First-principles data

B3LYP-D4/C-PCM run on the first intermediate in the aqueous cleavage of the Ga-As bond of Ga(OH)2(H2O)-AsH2 (a cluster model of GaAs) by H2SO4, 3 further explicit waters, etchant at 1 mol/L, its parts already together, a path on which the metal first binds the new group; at this point: with the bond whole and no new group other than water on the metal finished: internuclear distance of the scissile Ga–As bond to the leaving group = 2.593 angstrom
B3LYP-D4/C-PCM run on second transition state in the aqueous oxidation of the Ga-As bond of Ga(OH)2(H2O)-AsH2 (a cluster model of GaAs) by H2O2, 2 further explicit waters, etchant at 1 mol/L, multistep oxidation; at this point: Ga-O forms and Ga-As breaks finished: internuclear distance of the scissile Ga–As bond to the leaving group = 2.565 angstrom, imaginary-mode frequency νi (magnitude) = 80 cm⁻¹, forming Ga–O bond distance = 2.840 angstrom, angle of the bond being formed to the leaving-group bond = 175 degrees
B3LYP-D4/C-PCM run on first TS of the aqueous Ga(OH)2(H2O)-AsH2 + H3PO4 reaction (Ga-As bond breaking, cluster model of GaAs), 4 further explicit waters, etchant at 1 mol/L, a path on which the metal first binds the new group; at this point: Ga-O forms finished: internuclear distance of the scissile Ga–As bond to the leaving group = 2.413 angstrom, imaginary-mode frequency νi (magnitude) = 55 cm⁻¹, forming Ga–O bond distance = 2.852 angstrom, angle of the bond being formed to the leaving-group bond = 79 degrees
B3LYP-D4/C-PCM run on first TS of the aqueous GaCl2(H2O)-AsH2 + HCl reaction (Ga-As bond breaking, cluster model of GaAs), 3 further explicit waters, etchant at 1 mol/L, its parts already together, a path on which the metal first binds the new group; at this point: Ga-Cl forms finished: internuclear distance of the scissile Ga–As bond to the leaving group = 2.438 angstrom, imaginary-mode frequency νi (magnitude) = 50 cm⁻¹, forming Ga–Cl bond distance = 2.650 angstrom, angle of the bond being formed to the leaving-group bond = 90 degrees
B3LYP-D4/C-PCM run on the second transition state in the aqueous oxidation of the Ga-As bond of Ga(OH)2(H2O)-AsH2 (a cluster model of GaAs) by HO2⁻, 3 further explicit waters, etchant at 1 mol/L, multistep oxidation; at this point: Ga-O forms finished: internuclear distance of the scissile Ga–As bond to the leaving group = 2.545 angstrom, imaginary-mode frequency νi (magnitude) = 84 cm⁻¹, forming Ga–O bond distance = 2.654 angstrom, angle of the bond being formed to the leaving-group bond = 178 degrees
B3LYP-D4/C-PCM run on intermediate in the aqueous cleavage of the Ga-As bond of Ga(OH)2(H2O)-AsH2 (a cluster model of GaAs) by acid hydrolysis with H3O⁺, no further explicit waters, etchant at 1 mol/L, hydrolysis; at this point: with the bond whole and no new group other than water on the metal finished: internuclear distance of the scissile Ga–As bond to the leaving group = 2.458 angstrom
B3LYP-D4/C-PCM run on fourth transition state in the aqueous oxidation of the Ga-As bond of GaCl2(H2O)-AsH2 (a cluster model of GaAs) by Br2, 3 further explicit waters, etchant at 1 mol/L, multistep oxidation; at this point: Ga-Br forms and As-Br breaks finished: internuclear distance of the scissile Ga–As bond to the leaving group = 2.498 angstrom, imaginary-mode frequency νi (magnitude) = 58 cm⁻¹, forming Ga–Br bond distance = 2.805 angstrom, angle of the bond being formed to the leaving-group bond = 66 degrees
B3LYP-D4/C-PCM run on first intermediate in the aqueous oxidation of the Ga-As bond of Ga(OH)2(H2O)-AsH2 (a cluster model of GaAs) by H2O2, 4 further explicit waters, etchant at 1 mol/L, multistep oxidation; at this point: with the bond whole and no new group other than water on the metal after the oxidant has split finished: internuclear distance of the scissile Ga–As bond to the leaving group = 2.464 angstrom
B3LYP-D4/C-PCM run on the intermediate in the aqueous cleavage of the Ga-As bond of Ga(OH)2(H2O)-AsH2 (a cluster model of GaAs) by OH⁻, no further explicit waters, etchant at 1 mol/L, hydrolysis; at this point: with the bond broken and no new group other than water on the metal finished: internuclear distance of the scissile Ga–As bond to the leaving group = 4.000 angstrom
B3LYP-D4/C-PCM run on second intermediate state on the reaction path for Ga–As bond rupture by HCl in water-solvated GaCl2(H2O)-AsH2 (cluster model for GaAs), 3 further explicit waters, etchant at 1 mol/L, its parts already together, a path on which the metal first binds the new group; at this point: with the bond whole and a new group other than water on the metal finished: internuclear distance of the scissile Ga–As bond to the leaving group = 2.466 angstrom
B3LYP-D4/C-PCM run on second transition state of Ga-As bond rupture in the wet etching of GaAs by aqueous OH⁻ (cluster model Ga(OH)2(H2O)-AsH2), 1 further explicit water, etchant at 1 mol/L, hydrolysis; at this point: H transfer finished: internuclear distance of the scissile Ga–As bond to the leaving group = 4.206 angstrom, imaginary-mode frequency νi (magnitude) = 1106 cm⁻¹
B3LYP-D4/C-PCM run on intermediate in the aqueous cleavage of the Ga-As bond of GaCl2(H2O)-AsH2 (a cluster model of GaAs) by water, 3 further explicit waters, in pure water, hydrolysis; at this point: with the bond whole and no new group other than water on the metal finished: internuclear distance of the scissile Ga–As bond to the leaving group = 2.484 angstrom
B3LYP-D4/C-PCM run on second intermediate state on the reaction path for Ga–As bond rupture by H3PO4 in water-solvated Ga(OH)2(H2O)-AsH2 (cluster model for GaAs), 4 further explicit waters, etchant at 1 mol/L, a path on which the metal first binds the new group; at this point: with the bond whole and a new group other than water on the metal finished: internuclear distance of the scissile Ga–As bond to the leaving group = 2.477 angstrom
B3LYP-D4/C-PCM run on third transition state (TS3) in the mechanism by which HBr breaks the Ga–As bond of GaCl2(H2O)-AsH2 (a cluster representing GaAs) in water, 3 further explicit waters, etchant at 1 mol/L, its parts already together, a path on which the metal first binds the new group; at this point: Ga-As breaks finished: internuclear distance of the scissile Ga–As bond to the leaving group = 2.951 angstrom, imaginary-mode frequency νi (magnitude) = 58 cm⁻¹
B3LYP-D4/C-PCM run on second intermediate in the aqueous oxidation of the Ga-As bond of Ga(OH)2(H2O)-AsH2 (a cluster model of GaAs) by H2O2, 4 further explicit waters, etchant at 1 mol/L, multistep oxidation; at this point: with the bond whole and no new group other than water on the metal after the oxidant has split finished: internuclear distance of the scissile Ga–As bond to the leaving group = 2.530 angstrom
B3LYP-D4/C-PCM run on second transition state in the aqueous oxidation of the Ga-As bond of Ga(OH)2(H2O)-AsH2 (a cluster model of GaAs) by H2O2 with H3O⁺, 3 further explicit waters, etchant at 1 mol/L, its parts already together, multistep oxidation; at this point: 2 H transfers finished: internuclear distance of the scissile Ga–As bond to the leaving group = 2.456 angstrom, imaginary-mode frequency νi (magnitude) = 829 cm⁻¹